First-principles data

r²SCAN+D3 gives corundum-type Ti2O3 (R-3c) a spin moment per Ti atom of 0.00 Bohr magnetons.